{"formula": "monoclinic Sc2HfTaN4", "sg": "P2/m, No. 10", "xc": "r2SCAN", "elastic constant (C46) [GPa]": 29.7}
{"formula": "tetragonal Y5MgGa4", "sg": "P4/mmm, No. 123", "xc": "r2SCAN", "reflectance (450 nm) [%]": 62, "reflectance (550 nm) [%]": 61, "reflectance (633 nm) [%]": 62, "reflectance (650 nm) [%]": 61}
{"formula": "rhombohedral Ra2AmSbO6", "sg": "R-3m, No. 166", "xc": "r2SCAN", "mean Bader basin volume (Ra) [Å³]": 26.1, "mean Bader basin volume (Am) [Å³]": 16.7, "mean Bader basin volume (Sb) [Å³]": 9.0, "mean Bader basin volume (O) [Å³]": 14.0}
{"formula": "triclinic BaMn2AsN2", "sg": "P-1, No. 2", "xc": "r2SCAN", "states at the Fermi level per eV per atom of its element (Ba 5d)": 0.037, "states at the Fermi level per eV per atom of its element (Mn 3d)": 0.16, "states at the Fermi level per eV per atom of its element (As 4s)": 0.001, "states at the Fermi level per eV per atom of its element (As 4p)": 0.11, "states at the Fermi level per eV per atom of its element (N 2p)": 0.035}
{"formula": "tetragonal Hf2Zr6Pd3Ag", "sg": "P4/mmm, No. 123", "xc": "r2SCAN", "interband ε2 (0.5 eV)": 38, "interband ε2 (0.75 eV)": 45, "interband ε2 (1 eV)": 40, "interband ε2 (1.25 eV)": 27, "interband ε2 (1.5 eV)": 30, "interband ε2 (2 eV)": 29}
{"formula": "C10H9N", "sg": "P21/c", "xc": "r²SCAN+rVV10", "field gradient Vzz (N) [×10²¹ V/m²]": -9.59, "field gradient's asymmetry (N)": 0.27, "quadrupole coupling size (N) [MHz]": 4.74, "highest NQR line (N) [MHz]": 3.88}
{"formula": "triclinic CsAg2HgF8", "sg": "P-1, No. 2", "xc": "r2SCAN", "formation energy [eV/atom]": -1.6}
{"formula": "monoclinic Cs2TlYCl6", "sg": "P21/c, No. 14", "xc": "HSE06", "calculated least direct gap [eV]": 5.30, "calculated band gap with spin-orbit coupling [eV]": 4.87, "calculated least direct gap with spin-orbit coupling [eV]": 4.92}